[ωB97M-V/SMD//B3LYP-D4] TS1 for Sn–O bond cleavage in Sn(OH)3-OSn(OH)3 (SnO2 cluster model) by aqueous HF2⁻, 3 further explicit waters, etchant at 1 mol/L, a path on which the metal first binds the new group; at this point: Sn-F forms and H transfer: Wiberg bond order (WBO) of the tin–oxygen bond to the leaving group = 0.36, WBI(Sn–F, forming) = 0.16
[ωB97M-V/SMD//B3LYP-D4] second transition state in the aqueous cleavage of the Sn-O bond of Sn(CH3)2(OH)-OSn(OH)2CH3 (a cluster model of a tin-oxo resist) by HF, 3 further explicit waters, etchant at 1 mol/L, a path on which the metal first binds the new group; at this point: 2 H transfers: Wiberg bond order (WBO) of the tin–oxygen bond to the leaving group = 0.55, charge of the central Sn in Knizia's intrinsic atomic orbital scheme = 1.76 e, charge of the departing O atom in the intrinsic atomic orbital basis = -0.92 e